[GGA-PBEsol] tetragonal (P42/nmc) ZrO2 with Cr on 18.8% of the cation sites and compensating vacancies on 4.69% of the O sites, stress-free, one quasi-random Zr26Cr6O61 cell (remark: the same calculation in r2SCAN+rVV10 missed its lab check; the tetragonal cell is distorted, and is tetragonal only on average): tr(ε^S)/3 (static, relative) = 30.1, lowest principal clamped static permittivity ε^S = 25.3, second-largest principal static permittivity at constant strain = 27.3, maximum principal value of the clamped static dielectric tensor (constant strain) = 37.6
[r2SCAN+rVV10] polar Pca2₁ ZrO₂ containing Y on 12.5% of cation sites together with compensating O-site vacancies on 3.12% of O sites, (111) film, biaxial strain ε = 0%, one quasi-random cation arrangement in a Zr₂₈Y₄O₆₂ cell (remark: not checked against measurements; a more distorted form of the stress-free polar phase is lower): tr(ε^S)/3 (static, relative) = 25.9, static dielectric constant normal to the film at fixed strain = 24.9, orientationally averaged ε∞ = 4.85, εaa(0) at fixed strain, a being the long axis = 20.7, static dielectric constant along b at fixed strain = 25.5, static dielectric tensor component ε33 at fixed strain, with 3 along the polar axis c = 31.6
[r²SCAN] monoclinic (P21/c) HfO2 with Si on 3.12% of the cation sites, stress-free, one quasi-random Hf31SiO64 cell: tr(ε^S)/3 (static, relative) = 17.4, lowest principal clamped static permittivity ε^S = 14.6, second-largest principal static permittivity at constant strain = 17.8, maximum principal value of the clamped static dielectric tensor (constant strain) = 19.9
[DFT-LDA] Y-doped monoclinic ZrO₂ (P21/c) with Y on 6.25% of cation sites and charge-compensating vacancies on 1.56% of O sites, 0 GPa, Zr₃₀Y₂O₆₃ quasirandom supercell, single configuration: tr(ε^S)/3 (static, relative) = 19.0, orientationally averaged ε∞ = 5.18, lowest principal clamped static permittivity ε^S = 16.0, second-largest principal static permittivity at constant strain = 19.6, maximum principal value of the clamped static dielectric tensor (constant strain) = 21.4
[r²SCAN] Ti-substituted ZrO₂ (monoclinic, P21/c) with a Ti cation fraction of 6.25%, in-plane cell vectors of the polar phase's (001) plane scaled by +2% biaxial strain, own orientation of lowest energy, one special quasi-random Zr₃₀Ti₂O₆₄ cell (remark: not checked against measurements): tr(ε^S)/3 (static, relative) = 21.7, out-of-plane static dielectric constant at constant strain, long and twofold axes lying in the film plane = 25.4, orientationally averaged ε∞ = 4.93, lowest principal clamped static permittivity ε^S = 17.5, second-largest principal static permittivity at constant strain = 22.1, maximum principal value of the clamped static dielectric tensor (constant strain) = 25.6
[r²SCAN] HfO₂ in the tetragonal P42/nmc structure with In replacing 6.25% of the cations, charge-balanced by vacancies on 1.56% of the O sites, in-plane cell vectors of the polar phase's (111) plane scaled by 0% biaxial strain, own orientation of lowest energy, one special quasi-random Hf₃₀In₂O₆₃ cell (remark: the same calculation in r2SCAN+rVV10 missed its lab check; the tetragonal cell is distorted, and is tetragonal only on average): tr(ε^S)/3 (static, relative) = 30.4, static ε^S33 in the film frame, fourfold axis at ~55° to the film normal = 32.1, lowest principal clamped static permittivity ε^S = 18.8, second-largest principal static permittivity at constant strain = 34.0, maximum principal value of the clamped static dielectric tensor (constant strain) = 38.3
[r2SCAN+rVV10 with PBEsol's Born charges and ε∞] Sr-site-substituted SrTiO₃ in the perovskite structure (6 Ba per 8 f.u.), one quasi-random cell, stress-free, space group Cm, pseudocubic axes a ≤ b ≤ c, single domain at 0 K and fixed strain (remark: this method missed its lab check; functionals disagree over twofold along one direction; the cell is polar, so this may be a frozen ferroelectric's response; omits the quantum motion that keeps real SrTiO3 non-polar): isotropic average of the static dielectric tensor = 69.4, static dielectric constant ε0 in the a direction = 78.3, static permittivity εb = 64.9, static dielectric constant along c = 64.9
[GGA-PBEsol] monoclinic (P21/c) HfO2 with Al on 12.5% of the cation sites, Ge on 6.25% of the cation sites and compensating vacancies on 3.12% of the O sites, stress-free, one quasi-random Hf26Al4Ge2O62 cell: tr(ε^S)/3 (static, relative) = 18.8, lowest principal clamped static permittivity ε^S = 16.4, second-largest principal static permittivity at constant strain = 19.4, maximum principal value of the clamped static dielectric tensor (constant strain) = 20.5
[r2SCAN+rVV10] tetragonal (P42/nmc) HfO2 with Ba on 3.12% of the cation sites and compensating vacancies on 1.56% of the O sites, clamped to the polar phase's (111) plane at +1% biaxial strain, in its own lowest orientation, one quasi-random Hf31BaO63 cell (remark: this method missed its lab check; the tetragonal cell is distorted, and is tetragonal only on average): tr(ε^S)/3 (static, relative) = 31.4, static ε^S33 in the film frame, fourfold axis at ~55° to the film normal = 26.3, lowest principal clamped static permittivity ε^S = 25.8, second-largest principal static permittivity at constant strain = 28.3, maximum principal value of the clamped static dielectric tensor (constant strain) = 40.1
[r2SCAN+rVV10 with PBEsol's Born charges and ε∞] Mg-doped, O-deficient anatase TiO₂ (1 Mg_Ti + 1 V_O in 12 f.u.), lowest-energy arrangement identified, zero stress, space group P1, ideal anatase setting with a ≤ b, monodomain, clamped (constant-strain) response at 0 K (remark: this method missed its lab check): isotropic average of the static dielectric tensor = 35.2, static dielectric constant ε0 in the a direction = 41.9, static permittivity εb = 40.9, static dielectric constant along c = 22.8
[HSE] monoclinic (P21/c) Hf0.5Zr0.5O2 with Sc on 6.25% of the cation sites and W on 3.12% of the cation sites, stress-free, one quasi-random Zr15Hf14Sc2WO64 cell: tr(ε^S)/3 (static, relative) = 18.6, lowest principal clamped static permittivity ε^S = 15.5, second-largest principal static permittivity at constant strain = 19.2, maximum principal value of the clamped static dielectric tensor (constant strain) = 21.2
[r2SCAN+rVV10] HfO₂ (polar orthorhombic, No. 29) doped with Si and Sn on 3.12% and 3.12% of the cation sites respectively, 0 GPa, Hf₃₀SiSnO₆₄ quasirandom supercell, single configuration: tr(ε^S)/3 (static, relative) = 22.5, εaa(0) at fixed strain, a being the long axis = 19.1, static dielectric constant along b at fixed strain = 25.0, static dielectric tensor component ε33 at fixed strain, with 3 along the polar axis c = 23.3